When an ordered monolayer of the phosphonic acid C7H9O3P (R-PO(OH)2 → RPO3H* + H*, R = benzyl, H* on a surface anion) on bare α-Al2O3(0001) slab (2.56 molecules per nm², 1 per cell) is calculated with optB88-vdW on rev-vdW-DF2 geometries (remark: not checked against measurements; protons moved, so the layer isn't quite the equation's product; includes a rearrangement of the surface), the ΔE_rxn per molecule (vs uncoated surface + gas, negative if favourable) is -5.00 eV.
We ran rev-vdW-DF2 on CH3C(CH)CH3* on Al-terminated D0₂₃ (tI16) ZrAl3(110) and found that its net Bader charge of the adsorbate is -0.94 e, its adsorbate-induced work function change, one adsorbate per 1.47 nm² is -0.47 eV and its wavenumber of the stiffest harmonic adsorbate mode is 3027 cm-1.
We ran HISS on an O vacancy near the interface of amorphous SiO2 on monolayer MoS2 (7.5 Å into the amorphous SiO2 from interface 1, at a site bonded to 2 Si) (remark: one site in one model; shallow levels aren't counted; includes a wider rearrangement of the stack) and found that its equilibrium charge state at EF = E_VBM of monolayer MoS2 is 2 e and its thermodynamically stable charge state q at EF = Ec of monolayer MoS2 is 0.00 e.
We ran LAK on r2SCAN geometries on an In atom (bonded to 6 O; 3.21 Å from the defect) at interstitial H (charge -1; as a hydroxyl; nearest metals Zn at 2.3 Å, In at 2.4 Å, In at 2.5 Å, In at 3.0 Å and In at 3.2 Å) in amorphous In-Ga-Zn oxide (In:Ga:Zn = 3:1:1) (remark: such values missed their lab check, which had only other elements; a learned potential made the glass; it may ionize in a larger cell; metals trap two of the electrons, and in HSE06 such forms are almost never as stable as charge +1) and found that its C_Q(¹¹⁵In) is 259 MHz.
We ran r2SCAN-D4/SMD//B3LYP-D4 with 12 explicit outer waters on the binding of the C5H7O2⁻ anion to [Ru(C5H7O2)(H2O)4]²⁺ yielding [Ru(C5H7O2)2(H2O)2]⁺ + 2 H2O in water (ligand, in any protonation state: acetylacetonate) (remark: the same calculation in ωB97M-V/SMD missed its lab check; the method's mean absolute error on like measurements is 2.9 log units) and found that its binding constant expressed as log10 K at 25 °C is 15.0.
We ran ωB97M-V/SMD//B3LYP-D4 on aqueous Ge-Si scission with HF as the etching species (GeH2(SiH3)-SiH3 cluster for SiGe) (no further explicit waters, etchant at 1 mol/L, direct path with no adduct) (remark: this method missed its lab check; ωB97M-V's barriers for Ge and SiGe are far above those from measured etch rates) and found that its free energy of activation ΔG_act (25 °C, max. rise from reactants or any prior minimum) is 195.7 kJ mol⁻¹, its log10 of the pseudo-first-order Eyring rate constant per bond in s⁻¹ at 25 °C and 1 mol/L etchant is -21.5 and its log_10 of the per-bond second-order Eyring rate constant (M⁻¹ s⁻¹) at 25 °C in the dilute limit is -21.5.
When V_O near an interface of HfO2/SiO2/Si(001) (3.6 Å into the amorphous HfO2 from interface 3, the second interface of SiO2 with HfO2, at a site bonded to 3 Hf) is calculated with DFT-r2SCAN (remark: one site in one model; not converged with the cell's size; a lower structure may be missing; the same calculation in HSE06 missed its lab check), the +2/0 CTL with respect to the VBM of Si is 0.32 eV.
We ran LAK on r2SCAN geometries on an In atom (bonded to 6 O; to 5 O without the defect; 2.97 Å from the defect) at interstitial H (charge +1; as a hydroxyl; nearest metals Ga at 2.7 Å, Ga at 2.7 Å, In at 2.8 Å, In at 2.8 Å and In at 3.0 Å) in a-In–Ga–Zn–O with cation ratio In:Ga:Zn = 4:1:1 (remark: such values missed their lab check, which had only other elements; a learned potential made the glass) and found that its C_Q(¹¹⁵In) is -208 MHz.
We ran r2SCAN+rVV10 on a C atom (bonded to 3 H and N; one of 6 alike) of intact adsorbed ZrCp(NMe2)3 on bare Al(111) (coverage 0.91 per nm²) (remark: partly dissociated, with a bond stretched by over 18%) and found that its minimum C–H bond length is 1.09 Å, its longest C-H bond distance is 1.10 Å, its bond distance R(C–N) is 1.46 Å and its height along the surface normal, measured from the adsorbate-free slab's topmost heavy atom is 3.8 Å.
We ran HISS + one-dimensional multiphonon theory with HSE06 coupling on Al on Si's site next to interstitial H in α-quartz SiO2 (P3221) (net spin 1 μB at charge +1 and 0 μB at charge 0) (remark: from an extrapolated curve; such values missed their lab check badly, and real capture can be far faster) and found that its σp(T = 300 K) for direct multiphonon capture of a hole at a defect of charge 0 is 8.9e-16 cm².
We ran r2SCAN+rVV10//rev-vdW-DF2 on solid Gd(bipy)(hfac)3 (molecular crystal, space group P-1, 4 formula units per primitive cell, hypothetical packing copied from the Tb analogue, an ordered model of a disordered crystal) (remark: the same calculation in rev-vdW-DF2 missed its lab check on differences between like compounds) and found that its static sublimation energy without vibrational contributions is 198.1 kJ mol⁻¹ and its subl. enthalpy (298 K, ΔE_static − 2RT approximation) is 193.1 kJ mol⁻¹.
When S-covered Rh(100) at a coverage of 13.9 S atoms/nm², starting from the clean surface (1.15 nm² cell) is calculated with r2SCAN+rVV10 (remark: a rebuilt layer, which a real surface needn't reach; its electronic state is in doubt; r2SCAN+rVV10's magnetism here may be an artefact), the pre-modification mean Bader charge, lifted surface Rh bonded to 3 added S is -0.04 e, the average Bader charge after modification on lifted surface Rh bonded to 3 added S is 0.22 e, the mean Rh–Rh back-bond length before modification (intact bonds, lifted surface Rh bonded to 3 added S) is 2.679 Å and the ⟨d_Rh–Rh⟩ of intact back bonds on the modified surface (lifted surface Rh bearing 3 added S) is 2.825 Å.
We ran rev-vdW-DF2 on an ordered monolayer of the sulfonic acid C10H5F17O3S (R-SO3H → RSO3* + ½ H2, R = 1H,1H,2H,2H-perfluorodecyl) on bare Co(0001) surface (3.81 molecules per nm², 2 per cell) (remark: this kind of calculation missed its lab check; such changes were mostly too negative) and found that its ΔΦ is -0.52 eV.
When the etch step (*Si)GeCl3 + *Ge-Cl → *Si + *Ge + GeCl4(g) (GeCl4 leaving, with a neighbour's Cl; once the site has reacted with 2 Cl2) on chlorine-passivated Si0.5Ge0.5(100)-2×1 surface with a single Cl bonded to every dimer atom (at the Ge that starts bonded to Cl at 2.18, Cl at 2.18, Cl at 2.19, Cl at 2.78 and Si at 2.53 Å, whose 2.53 Å bond breaks, 1.22 nm² cell) is calculated with r2SCAN+rVV10 (remark: this method missed its lab check on barriers; a higher saddle may lie on the way; includes the strain of a crowded layer; may include the relief of strain in an etched pit; one random arrangement of the alloy; the saddle covers only a later part of the step; the saddle covers only part of the step), the Ea,rev (from adsorbed products) is 0.72 eV.
When the fourth intermediate in the aqueous cleavage of the Si-N bond of SiF3-NHSiF3 (a cluster model of silicon nitride) by water (helped by H3PO4) (3 further explicit waters, etchant at 1 mol/L, associative path; at this point: adduct) is calculated with ωB97M-V/SMD//B3LYP-D4, the bond order (Wiberg) of the Si–N linkage to the departing fragment is 0.34, the intrinsic atomic orbital partial charge on the central silicon atom is 1.94 e and the intrinsic atomic orbital (IAO) charge of the departing nitrogen is -0.99 e.
We ran PBEsol (partly with r2SCAN force constants) + T-matrix and Boltzmann transport on B on Zn's site in ZnTe (F-43m) (charge +1, no free-carrier scattering, 1e20 defects/cm³) (remark: the same calculation in r2SCAN missed its lab check on dopants that give free carriers; the defect's scattering is probably a little low) and found that its kL (T = 300 K, boundary scattering length 20 nm) is 2.45 W/(m·K), its kL (T = 300 K, boundary scattering length 100 nm) is 5.03 W/(m·K) and its kL (T = 300 K, boundary scattering length 1000 nm) is 10.6 W/(m·K).